Simulation summary

Sn8Se5S3 (space group P1) by PET-OMAD-S (machine-learned potential) (remark: doubtful: it includes the strain energy of another functional's geometry) => ΔE_mix vs. Cmc21 SnS and Cmc21 SnSe 5.515 meV per atom